Crystal & Symmetry & Case & Theory & Result \\
\hline
TiHfSe3Te & P21/m & niobium incorporated on the titanium sublattice, 1 in 4 & PBEsol & DOS within ~0.4 eV of EF 0.430 states/eV per atom \\
Nb & - & (001)-oriented film, about 14 Å thick, with Ta for the outermost Nb & LDA & WF 4.99 eV \\